First-principles data

With r²SCAN, we obtain for the polar o-phase of ZrO2 (Pca2₁) (clamped to the polar phase's (011) plane at +1% biaxial strain, in its own lowest orientation) (remark: not checked against measurements) an energy above the polar Pca2_1 film of 0.0 meV per formula unit.
Calculations on the etch step (*Si)(*SiH)2SiH + NF2(g) → (*Si)(*SiH)2Si• + NHF2(g) (NF2• taking H) on Si(110) with a monolayer of H (one on each outermost Si atom) (1.25 nm² cell) with HSE06-D3(BJ)//r2SCAN+rVV10 with a ωB97M-V cluster correction (remark: not checked against measurements) yield a reactant adsorption energy (negative if bound) of -0.11 eV, a reaction energy from separated reactants to separated products of 0.14 eV, a reaction energy ΔEr (free reactants to adsorbed products, desorption excluded) of -0.03 eV and an energy required to desorb the volatile reaction product of 0.18 eV.
With DD-r2SCAN, we obtain for Mg on Ga's site next to O on P's site in zinc-blende GaP in F-43m (in its lowest form at each charge) (remark: not checked against measurements) a trap level Et − Ev (-1/-2) of 1.88 eV, a pressure coefficient of the energy separation from the VBM up to the (-1/-2) level of -8 meV/GPa and a pressure coefficient of the depth of the (-1/-2) charge transition level below the conduction band edge of -10 meV/GPa.
With ωB97M-V with measured sublimation enthalpies, we obtain for the reaction WOF4(g) + 2 H2O(g) → W(s) + 3/2 O2(g) + 4 HF(g) (remark: this method missed its lab check) a change in enthalpy on reaction, ΔH, at 298 K of 8.64 eV.
With r²SCAN, we obtain for tin impurity atoms dissolved in cubic ruthenium monosilicide in No. 221 (rich limits set by the pure elements or spontaneous vacancies, ignoring other compounds) (remark: not checked against measurements) an activation energy for interstitial diffusion at equilibrium under Ru-rich conditions, referenced to the most stable site of 9.72 eV and an activation energy for interstitial diffusion at equilibrium under Si-rich conditions, referenced to the most stable site of 9.45 eV.
Calculations on the band of the bend of OH bonded to Hf and Si (one mode per cell) at the reacting site after the step O-H* + HfCp(NMe2)3 → O-Hf(NMe2)3* + CpH on Q³ α-cristobalite SiO2(101) surface (4.9 SiOH nm⁻²) (1.6 nm² cell) with PBEsol (remark: such values missed their lab check in r2SCAN+rVV10; the product may have lower forms) yield a harmonic frequency ω of 875 cm⁻¹.
With r²SCAN, we obtain for an O atom (bonded to 3 Ga; 3.63 Å from the defect) at an O vacancy holding two H (charge 0; as two H on metals; the missing O was bonded to 3 Ga; nearest metals Ga at 1.9 Å, Ga at 2.2 Å, Ga at 2.6 Å, Ga at 2.7 Å and Ga at 2.9 Å) in amorphous Ga2O3 (a-Ga2O3) (remark: such values missed their lab check; a learned potential made the glass) an electric quadrupole coupling constant C_Q of the O-17 nucleus of 5.39 MHz and an asymmetry parameter of the nuclear quadrupole interaction of 0.18.
With r²SCAN, we obtain for a Ga atom (bonded to 4 O; 3.54 Å from the defect) at an O vacancy holding one H (charge -1; as H on metal; the missing O was bonded to 1 In, 2 Ga and 1 Zn; nearest metals In at 1.6 Å, Ga at 2.0 Å, Ga at 2.1 Å, Zn at 2.7 Å and Ga at 3.5 Å) in non-crystalline In–Ga–Zn oxide with [In]:[Ga]:[Zn] = 2:3:1 (remark: such values missed their lab check; a learned potential made the glass; it may ionize in a larger cell; metals trap two of the electrons, and in HSE06 such forms are almost never as stable as charge +1; the sign means little, as η is near 1) a NQCC C_Q for Ga-71 of -9.2 MHz and an asymmetry parameter of the nuclear quadrupole interaction of 0.99.
Calculations on the Si atom adsorbed on the Si-terminated (112) surface of WSi2 (space group C11b) (top atoms shifted to the lowest form found in the cut's own cell) with PBEsol (remark: not checked against measurements; this form of the face wouldn't be stable in equilibrium; may not be converged with the cell's size) yield an effective formation energy at 300 °C relative to the stoichiometric bulk crystal of 0.10 eV.
Calculations on a single Cu adatom at an A step (with a square microfacet) of Pd(111) with PBEsol (remark: the same calculation in r2SCAN+rVV10 missed its lab check on barriers) yield an energy barrier for adatom hops across the upper terrace of 0.126 eV, a migration barrier along the step bottom, by hopping of 0.497 eV, an Ea for step descent by hopping (initial state at the upper step edge) of 0.523 eV, an ES barrier for descent by hopping, E_saddle(step) − E_saddle(terrace) of 0.402 eV, an interlayer diffusion barrier by the exchange (push-out) mechanism, from the upper step edge of 0.491 eV and an EES (exchange), descent saddle relative to terrace saddle of 0.370 eV.
Calculations on orthorhombic hafnium disilicide in No. 63 (C49 structure, axes c < a < b, in shear on (010) along [001], other stresses relaxed) with PBEsol yield a true shear stress τ at γ = 1.4% of 1.61 GPa, a true shear stress τ at γ = 3.5% of 3.99 GPa, a true shear stress τ at γ = 7% of 7.87 GPa, a true shear stress τ at γ = 10.5% of 11.3 GPa, a true shear stress τ at γ = 14% of 13.8 GPa and a true shear stress τ at γ = 17.5% of 15.2 GPa.
Calculations on Au on Ga's site in zinc-blende GaAs in F-43m (neutral, 2 unpaired electrons, 1e20 defects/cm³) with r2SCAN + T-matrix and Boltzmann transport (remark: this method missed its lab check; leaves out scattering by the defect's spin or reorientation; rough, as its electronic state depends on the k-points; sensitive to a small gap between the defect's levels) yield a LTC at 300 K with a 20 nm boundary MFP of 5.13 W/m·K, a LTC at 300 K with a 100 nm boundary MFP of 8.84 W/m·K and a LTC at 300 K with a 1000 nm boundary MFP of 12.5 W/m·K.
Calculations on an ordered monolayer of the phosphonic acid C7H9O3P (R-PO(OH)2 → RPO3H* + ½ H2, R = benzyl) on bare RuAl(110) (3.19 molecules per nm², 2 per cell) with rev-vdW-DF2 (remark: this kind of calculation missed its lab check; r2SCAN+rVV10's magnetism here may be an artefact; such tilts were far too large) yield an average tilt of the tails away from the perpendicular to the surface of 60 deg.
With r²SCAN, we obtain for the recoil ejection of Cl from the surface of chlorinated HfO2(-111) (monoclinic) with 2.3 terminal Cl and 6.9 bridging Cl per square nanometre (kick along the outward normal to the Cl atom, which has 3 Cl-Hf bonds to the surface and lies 0.47 Å below the highest atom, 1.31 nm² cell at 0 K) (remark: not checked against measurements) a neutral Cl removal energy at frozen geometry of 5.04 eV.
Calculations on aqueous-phase Si–H scission by OH⁻ in the Si(SiH3)3-H cluster model of Si (1 further explicit water, etchant at 1 mol/L, an alternative to the lowest path found, associative path) with PBE0-D3(BJ)/SMD//B3LYP-D4 (remark: this method missed its lab check; with so few waters the barrier may be far off) yield a free energy of activation ΔG_act (25 °C, max. rise from reactants or any prior minimum) of 56.5 kJ mol⁻¹.
With HSE06, we obtain for oxygen vacancy near the GeO2/Ge(001) interface (0.4 Å into the amorphous GeO2 from interface 1, at a site bonded to 2 Ge) (remark: one site in one model; this method missed its lab check) an effective U for charge state 0 of 1.43 eV and an effective U for charge state -1 of -0.45 eV.
With B3LYP-D4/C-PCM, we obtain for the second TS of Si-C bond breaking in the low-k organosilicate model cluster Si(OH)3-CH3 by HF2⁻ in aqueous solution (4 further explicit waters, etchant at 1 mol/L, associative path; at this point: Si-C breaks and H transfer) a Si–C(leaving group) distance of 2.218 Å and a magnitude of the imaginary vibrational frequency of 1019 cm⁻¹.
With harmonic transition-state theory on RPBE//rev-vdW-DF2, we obtain for the Al(C2H5)2 + NiCl2 → Al(C2H5)2Cl + NiCl reaction with all species adsorbed on Al-terminated NiAl(100) a log10 of the site-normalized forward rate constant in s⁻¹ at unit coverages, 200 °C of 4.4, a log10 of the site-normalized forward rate constant in s⁻¹ at unit coverages, 300 °C of 5.8, a log10 of the site-normalized forward rate constant in s⁻¹ at unit coverages, 400 °C of 6.7 and a log10 of the backward rate constant in site⁻¹ s⁻¹ at 300 °C and unit coverages of 7.1.
With r²SCAN, we obtain for HfO2:Sr,Nb (6.25 and 12.5 cat%, respectively) in the monoclinic P21/c phase (stress-free, one quasi-random Hf26Nb4Sr2O64 cell) (remark: not checked against measurements) a pseudocubic short-axis length of 5.137 Å, an intermediate pseudocubic lattice parameter of 5.202 Å and a longest pseudocubic lattice parameter of 5.299 Å.
With CCSD(T)//ωB97X-D3(BJ), we obtain for the gas-phase ion-pair formation e⁻ + WO2H(OiPr) → WO2H⁻ + OiPr⁺ (rearranged) + e⁻ (remark: not checked against measurements; some of this molecule's thresholds have a large triples correction; a ground state's spin is unsure) a thermochemical reaction threshold ΔE(0 K) of 8.78 eV.
With binary-encounter-Bethe (BEB) theory on G0W0 levels//ωB97X-D3(BJ), we obtain for gaseous NbCl5(CO) (name: carbonylpentachloroniobium) (remark: not checked against measurements) an ionization rate constant Kiz for Maxwellian electrons at Te = 2 eV of 4.3e-16 m³/s, an ionization rate constant Kiz for Maxwellian electrons at Te = 3 eV of 4.2e-15 m³/s, an ionization rate constant Kiz for Maxwellian electrons at Te = 5 eV of 3.1e-14 m³/s and an ionization rate constant Kiz for Maxwellian electrons at Te = 10 eV of 1.7e-13 m³/s.
With LC-ωPBE, we obtain for a threefold-coordinated Si atom with one dangling bond and three Si neighbours, near the interface between HfSiO4 and Si(001) (0.5 Å into the Si from interface 2, the lower (001) face of Si against HfSiO4, total charge 0, reaction: Si• + HCl → Si-Cl + H) (remark: one path at one site in one model; the released atom ends up bonded, not free; not checked against measurements) an energy change from the isolated neutral dangling bond and gaseous HCl to the initial state of 0.43 eV and an energy of the final state with respect to the neutral dangling bond plus free HCl of -1.11 eV.
With r2SCAN+rVV10, we obtain for the reaction PHC(CH3)3* → PC(CH3)3* + H* (decomposition of an adsorbed fragment; the group's H moves to a surface Ge atom that is bonded to its site, and its P atom bonds to a surface Ge atom that is bonded to its site) at neighbouring atoms of two dimers in one row (Ge-PHC(CH3)3 and Ge-H) on otherwise clean Ge(001)-(2×1) surface (2.56 nm² cell) a zero-point energy correction to the activation energy of -0.09 eV and a ZPE correction to the reaction energy of -0.03 eV.
Calculations on an ordered monolayer of the carboxylic acid C19H38O2 (R-COOH → RCOO* + ½ H2, R = octadecyl) on bare β-Mo2N(001) with BEEF-vdW on rev-vdW-DF2 geometries (remark: not checked against measurements; r2SCAN+rVV10's magnetism here may be an artefact; the uncoated surface has a lower, rebuilt form; a small difference, which magnifies errors) yield a ΔE_rxn per additional molecule for a coverage change from 3.69 to 5.54 nm⁻² (exothermic if negative) of -2.3 eV.